DFT results

[optB88-vdW//rev-vdW-DF2] the reaction SiH2I2* → SiH2I* + I* on Si-terminated CoSi2(111) precovered with 6.3 CH2CHCH2 per nm², 1.12 nm² cell (remark: the same calculation in rev-vdW-DF2 missed its lab check on clean surfaces' barriers; the surface itself rearranges; the layer rearranges into a higher form than its reference, and a lower one may exist; the search may have missed a lower arrangement of the layer; a lower path may have been missed; no saddle, and the path may rise further): energy of the highest point on the proposed reaction path with respect to the isolated adsorbed products = 0.64 eV
[RPBE//rev-vdW-DF2] bond-breaking step SiH4* → SiH3* + H* on chlorine-precovered rhodium (211), 5.6 Cl nm⁻², supercell area of 1.07 nm² (remark: an adsorbed state may be short-lived; no saddle, as the path falls straight to the products): energy of the highest point on the proposed reaction path with respect to the isolated adsorbed products = 1.78 eV
[rev-vdW-DF2] the reaction O3* → O2* + O* on Ru(10-15) precovered with 2.4 Me-amd per nm², 1.69 nm² cell, Me-amd: N,N'-dimethylacetamidinate (remark: this method missed its lab check on clean surfaces' barriers; an adsorbed state may be short-lived; it may split as it lands; no saddle, as the path falls straight to the products; a reactant or product has no intact minimum): energy of the highest point on the proposed reaction path with respect to the isolated adsorbed products = 3.03 eV